Computed values

Task: estimate the r2SCAN result for a freestanding [110]-oriented nanowire, 0.78 nm in diameter, of ScAl (Pm-3m, No. 221) (12 atoms per unit cell, composition Al6Sc6) (remark: magnetic here, unlike the bulk, perhaps spuriously).
Answer: electronic density of states at the Fermi energy, N(EF) 0.516 states/(eV atom)

Task: estimate the PBEsol on rescaled r²SCAN geometries result for a free-standing 2.84 nm thick (10-10) film of Ni2Al3 (P-3m1) (25 atomic layers, both faces Al-terminated).
Answer: electronic density of states at the Fermi energy, N(EF) 0.279 states/(eV atom)

Q: What does PBEsol on rescaled r²SCAN geometries give for a freestanding [0001]-oriented nanowire, 0.97 nm in diameter, of Pt2Al3 (P-3m1, No. 164) (24 atoms per unit cell, composition Al14Pt10)?
A: The electronic density of states at the Fermi energy, N(EF) is 0.375 states/(eV atom).

Q: What does RPBE on rescaled r²SCAN geometries give for a free-standing 2.44 nm diameter [100] nanowire of IrAl (Pm-3m) (104 atoms per repeat, as Al52Ir52)?
A: The electronic density of states at the Fermi energy, N(EF) is 0.259 states/(eV atom).